According to r2SCAN+rVV10, CuIn5Se8 (P-42m) (at 300 K) has a phonon thermal conductivity along the a axis of 3.5 W/(m·K), a lattice contribution to the b-axis thermal conductivity of 3.5 W/(m·K) and a c-axis phonon thermal conductivity kph of 2.8 W/(m·K).